Fe3Ge (Pm-3m, No. 221), +0.8% isotropic strain within the (001) plane by SevenNet-l3i5 (machine-learned potential) => strain energy 0.530 meV per atom, average in-plane stress (tensile positive) 0.830 GPa
H3SBr (R3m, No. 160), uniaxial strain ∥ [1-100]: -1.5% by r²SCAN+D4 (remark: doubtful: it relaxed to a cell whose proportions differ from the given one's by over 8%) => V/N 15.1 Å3/atom
MgCa2Se3 (P-3m1, No. 164) by DFT (PBEsol) (remark: without LO-TO splitting) => highest Γ-point phonon frequency 286 cm⁻¹
Ba2AuCuAl6 (R-3m) by DFT (PBEsol) => E_f -0.25 eV atom⁻¹
TaV2S5Se (P3m1) by rVV10 => total magnetic moment per atom 0.20 μB per atom
WC-type NbN, uniaxial strain ∥ [11-20]: -1% by PET-OMat-S (machine-learned potential) (remark: without LO-TO splitting) => highest Γ-point phonon frequency 536 cm⁻¹
Sn4HgS5 (R-3m, No. 166) by DFT (PBEsol) => E_f -0.39 eV atom⁻¹
SnIn3 (Pmmn, No. 59) by r2SCAN meta-GGA (remark: doubtful) => average DOS within approximately ±0.2 eV of the Fermi level 0.448 states/eV per atom
VYO4 (P2/c, No. 13), keeping the InVO4 lattice by HSE12s => computed direct gap Eg,dir 4.021 eV [measured: unstrained VYO4 (I41/amd): band gap 3.8 eV]
Ba6SeSTe4 (C2/m, No. 12) by r2SCAN meta-GGA (remark: doubtful) => electron effective mass 0.40 m₀
Zn4MgSe3Te2 (Cm, No. 8), +1% isotropic strain within the (001) plane by r2SCAN meta-GGA (remark: without LO-TO splitting) => highest Γ-point phonon frequency 289 cm⁻¹
Hf2ZrTi3N6 (C2/m), +1.6% uniaxial strain along [100] by HSE03+SOC => average DOS within approximately ±0.4 eV of the Fermi level 0.334 states/eV per atom, strain energy 3.189 meV per atom, σ (uniaxial, tension positive) 6.042 GPa
SrN2 (I4/mmm, No. 139) by HSE06 hybrid DFT => computed Eg 0.00 eV
CaAgSeCl (R-3m), +1.5% biaxial strain in the (0001) plane by rVV10 => V/N 24.8 Å3/atom
NiRu3Mo2 (P3m1, No. 156) by HISS => average DOS within approximately ±0.2 eV of the Fermi level 0.713 states/eV per atom
Al3AgNiPt (P4mm, No. 99) by DFT (PBEsol) => minimum optical phonon frequency ω_min at the Γ point (imaginary modes negative) 64.11 cm⁻¹